Simulation summary

crystal	system	functional	remark	result
CH2CCH* dissociation to CHCCH* + H* at the (321) surface of molybdenum	-	optB88-vdW//rev-vdW-DF2	the same calculation in rev-vdW-DF2 missed its lab check	activation barrier from the adsorbed reactant 0.63 eV
surface reaction AlClI3_ads → AlI3_ads + Cl_ads on CoAl(110), Al/Co termination	-	r²SCAN+rVV10//rev-vdW-DF2	the same calculation in rev-vdW-DF2 missed its lab check; a lower path, on which other bonds change too, may exist; the saddle is mainly another motion than the bond's breaking; the slab's lower magnetic state isn't used	activation barrier from the adsorbed reactant 0.64 eV
MoSi2(10-11) surface reaction SiBr2I* → SiBr2* + I* (hexagonal crystal structure, Si-terminated slab)	-	RPBE//rev-vdW-DF2	the surface itself rearranges	activation barrier from the adsorbed reactant 0.08 eV
the reaction SiOC(CF3)(CHC(CF3)(O))* → hfac* + Si* on Ru(0001)	hfac: hexafluoroacetylacetonate	RPBE//rev-vdW-DF2	-	activation barrier from the adsorbed reactant 0.53 eV
CH3OH* dissociation to CH3O* + H* at the (211) surface of rhodium	-	RPBE//rev-vdW-DF2	-	activation barrier from the adsorbed reactant 0.71 eV; energy of the transition state relative to the gas-phase reactant 0.51 eV
reaction cyclo[C(CH2CH3)CH2CH2CHCH]* → EtCpH* + H* on Co/Si-terminated CoSi2(110)	EtCpH: 1-ethylcyclopentadiene	optB88-vdW//rev-vdW-DF2	the same calculation in rev-vdW-DF2 missed its lab check	activation barrier from the adsorbed reactant 0.83 eV
CH3C(O)CHC(CH2)O* dissociation to CH2C(O)CHC(CH2)O* + H* at the (111) surface of platinum	-	optB88-vdW//rev-vdW-DF2	the same calculation in rev-vdW-DF2 missed its lab check	activation barrier from the adsorbed reactant 0.94 eV
the reaction AlClF2* → AlClF* + F* on Al-terminated γ-TiAl(110)	-	optB88-vdW//rev-vdW-DF2	the same calculation in rev-vdW-DF2 missed its lab check	activation barrier from the adsorbed reactant 0.70 eV; energy of the transition state relative to the gas-phase reactant -1.53 eV
SiH3CH3* → CH3* + SiH3* on Si-terminated IrSi(011) (lattice parameters b < a < c)	-	optB88-vdW//rev-vdW-DF2	the same calculation in rev-vdW-DF2 missed its lab check; it probably has a faster way to split; further bonds break past the saddle	activation barrier from the adsorbed reactant 1.61 eV; energy of the transition state relative to the gas-phase reactant 1.20 eV
the reaction CF2C(O)CC(CF3)O* → CF3C(O)CC(CF)O* + F* on Cu(111)	-	rev-vdW-DF2	this method missed its lab check	activation barrier from the adsorbed reactant 0.80 eV
surface reaction Ti(NH3)Br2_ads → Ti(NH3)Br_ads + Br_ads on TiN(100), N/Ti termination	-	r²SCAN+rVV10//rev-vdW-DF2	the same calculation in rev-vdW-DF2 missed its lab check; the top lies below the separated reactants or products	activation barrier from the adsorbed reactant 0.80 eV
the reaction cyclo[C(CH2CH3)CH2CH2CH2CH]* → cyclo[C(CH2CH3)CH2CH2CHCH]* + H* on Ru/Si-terminated CsCl-type RuSi(110)	-	optB88-vdW//rev-vdW-DF2	the same calculation in rev-vdW-DF2 missed its lab check	activation barrier from the adsorbed reactant 0.97 eV; energy of the transition state relative to the gas-phase reactant 0.06 eV